First-principles data

compound  system  theory  ΔS with respect to the free reactants at 298 K and 1 bar [J/(mol K)]  net Hirshfeld charge on the first reactant moiety [e]  total spin population on the atoms of the first reactant
the reactant complex of the gas-phase ligand exchange Ni(tmeda)Cl2 + AlI3 → Ni(tmeda)ClI + AlClI2  triplet; tmeda: tetramethylethylenediamine  ωB97X-D3(BJ)  -184.3  0.37  2.00